IrO(acac)* → Ir(acac)* + O* on the Ir(211) surface, acac: acetylacetonate / r2SCAN+rVV10//rev-vdW-DF2 (remark: this method puts whole depositions too far uphill) / energy of reaction with all species adsorbed separately -0.45 eV